Calculated properties

Mo5VSi2 [P-4m2] | DFT-PBEsol | formation energy per atom -0.4 eV per atom
Ga2ZnPtBa [I-4m2] | hybrid DFT (HSE06) (remark: doubtful: it includes the strain energy of another functional's geometry) | formation energy per atom -0.6 eV per atom
Cd2SnPb3Te6 [P-3m1], P-3m1 site ordering, fraction of unlike pairs = 0% | DFT (r2SCAN) | formation energy per atom -0.4 eV per atom
YTaGe [P4/nmm] | AM05 (remark: doubtful: it includes the strain energy of another functional's geometry) | formation energy per atom -0.6 eV per atom
La2Ba2O5 [P4/mmm] | MS2 (remark: doubtful: it includes the strain energy of another functional's geometry) | formation energy per atom -2.9 eV per atom
B2Al2P3Sb [Cm] | LAK (remark: doubtful: it includes the strain energy of another functional's geometry) | formation energy per atom -0.2 eV per atom
RhFe3Hf4 [P4/mmm] | DFT (r2SCAN) | formation energy per atom -0.3 eV per atom
Pb2Zn2SSe2Te [Amm2] | DFT (r2SCAN) | formation energy per atom -0.5 eV per atom
WVGe [P4/nmm] | RPA@r2SCAN | formation energy per atom 0.0 eV per atom
SnPb2S3 [Immm], initially of Imm2 symmetry | DFT (r2SCAN) | formation energy per atom -0.6 eV per atom
GaNiPtPd [P4/nmm] | DFT-PBEsol | formation energy per atom -0.4 eV per atom
ZrPd2NiGe2 [P-4m2] | RPA@r2SCAN | formation energy per atom -0.3 eV per atom